Simulation summary

formula & space group & system & theory & remark & result & experimental value \\
\hline
Pt6AuMn & Fm-3m & - & GGA-PBEsol & not the ground state & spin polarisation of the electronic states near the Fermi level -7.27 %; Voigt–Reuss–Hill shear modulus 77.22 GPa; modulus of elasticity (Hill average) 209.8 GPa; elastic stiffness constant C11 317.5 GPa; elastic stiffness constant C12 211.5 GPa; elastic stiffness constant C44 99.39 GPa & - \\
RhTi3 & Fm-3m & - & HSE & not the ground state & spin polarisation of the electronic states near the Fermi level -43.60 %; Voigt–Reuss–Hill shear modulus 76.80 GPa; modulus of elasticity (Hill average) 197.9 GPa; elastic stiffness constant C11 288.4 GPa; elastic stiffness constant C12 90.01 GPa; elastic stiffness constant C44 64.67 GPa & - \\
L12 Pt3Ni & Pm-3m & - & HSE & doubtful & spin polarisation of the electronic states near the Fermi level -43.38 % & - \\
FeVSb & P6_3/mmc & uniaxial strain ε = +1.5% along [1-100] & HSE & doubtful & spin polarisation of the electronic states near the Fermi level -15.01 %; maximum local spin moment 2.513 Bohr magnetons & - \\
MnSe2 & P6_3/mmc & - & optB88-vdW & not the ground state & spin polarisation of the electronic states near the Fermi level -34.49 %; maximum local spin moment 2.212 Bohr magnetons & MnSe2 (pyrite, Pa-3): ordered moment = 5 μB (for Mn) \\
Au3RhV4 & I4/mmm & in the unit cell of Ta4RhAu3 & HSE12 & - & spin polarisation of the electronic states near the Fermi level -41.43 %; maximum local spin moment 2.434 Bohr magnetons & - \\
Ni4Mo & R-3m & - & GGA-PBEsol & - & spin polarisation of the electronic states near the Fermi level -52.91 %; Voigt–Reuss–Hill shear modulus 73.58 GPa; modulus of elasticity (Hill average) 199.1 GPa; elastic stiffness constant C11 337.4 GPa; elastic stiffness constant C12 209.6 GPa; elastic stiffness constant C13 131.4 GPa & Ni0.8Mo0.2 (alloy, Fm-3m): Young's modulus = 189 GPa (film, electrodeposited, 29 wt% Mo, about 6 nm grains, nanoindentation) \\
CuCaF6 & R-3 & under biaxial strain of +1.6% in the (0001) plane & WC & - & spin polarisation of the electronic states near the Fermi level 99.93 %; maximum local spin moment 0.465 Bohr magnetons & - \\
In4Co & Ccce & in the unit cell of CoSn4 & HSE & doubtful & spin polarisation of the electronic states near the Fermi level -2.26 %; maximum local spin moment 1.940 Bohr magnetons & - \\
Ti6CdLi2C3 & Cm & - & r²SCAN & - & spin polarisation of the electronic states near the Fermi level -20.92 %; maximum local spin moment 0.125 Bohr magnetons & - \\
MoTaS3Te & P3m1 & under biaxial strain of -1% in the (0001) plane & r2SCAN+D3(BJ) & - & spin polarisation of the electronic states near the Fermi level -52.45 %; maximum local spin moment 0.360 Bohr magnetons; strain energy per atom 2.533 meV/atom; mean biaxial stress (tension positive) -1.904 GPa & - \\
SnMnIn & P4/nmm & - & GGA-PBEsol & doubtful & spin polarisation of the electronic states near the Fermi level -25.16 % & - \\
CrAu2O2 & P-3m1 & - & HISS & - & spin polarisation of the electronic states near the Fermi level 58.91 %; maximum local spin moment 2.612 Bohr magnetons & - \\
Pd7Co & Fm-3m & - & HSE & - & spin polarisation of the electronic states near the Fermi level -67.28 %; Voigt–Reuss–Hill shear modulus 61.45 GPa; modulus of elasticity (Hill average) 164.4 GPa; elastic stiffness constant C11 220.4 GPa; elastic stiffness constant C12 142.5 GPa; elastic stiffness constant C44 83.41 GPa & - \\
InScDy2O & P4/mmm & - & WC & - & spin polarisation of the electronic states near the Fermi level -92.64 %; maximum local spin moment 4.652 Bohr magnetons & - \\
Y2MoO2 & I4/mmm & - & WC & not the ground state; doubtful & spin polarisation of the electronic states near the Fermi level -59.30 % & - \\
TiCoGe & P-62m & +3.6% biaxial strain in the (0001) plane & DFT-LDA & - & spin polarisation of the electronic states near the Fermi level -0.35 %; maximum local spin moment 0.499 Bohr magnetons; strain energy per atom 18.23 meV/atom; mean biaxial stress (tension positive) 6.102 GPa & - \\
RuPdF6 & R-3 & under biaxial strain of -1% in the (0001) plane & GGA-PBEsol & doubtful: a missing or small moment may come from starting with too little spin, or none & spin polarisation of the electronic states near the Fermi level 14.22 % & - \\
GaZnCo6Ge4 & P6/mmm & - & HSE & - & spin polarisation of the electronic states near the Fermi level -35.39 % & - \\
Cu2Sb-type MnAlGe & P4/nmm & +2% uniaxial strain along [001], other dimensions held & GGA-PBEsol & doubtful: two programs disagree under PBEsol & spin polarisation of the electronic states near the Fermi level -26.09 %; uniaxial tensile stress (negative in compression) 4.791 GPa & - \\
RuTaK2O6 & Fm-3m & - & TM & not the ground state & spin polarisation of the electronic states near the Fermi level 39.09 %; maximum local spin moment 1.329 Bohr magnetons & - \\
Fe2ErSi2 & I4/mmm & +2% (001) biaxial strain, out-of-plane dimension fixed & HSE & - & spin polarisation of the electronic states near the Fermi level -4.74 %; maximum local spin moment 2.985 Bohr magnetons & - \\
ReNaCl6 & R-3 & - & GGA-PBEsol & - & spin polarisation of the electronic states near the Fermi level 99.99 %; Voigt–Reuss–Hill shear modulus 2.90 GPa; modulus of elasticity (Hill average) 7.55 GPa; elastic stiffness constant C11 6.93 GPa; elastic stiffness constant C12 3.21 GPa; elastic stiffness constant C13 5.08 GPa & - \\
Ni6SiGa & P4/mmm & - & r2SCAN+rVV10 & - & spin polarisation of the electronic states near the Fermi level -67.94 %; maximum local spin moment 0.259 Bohr magnetons & - \\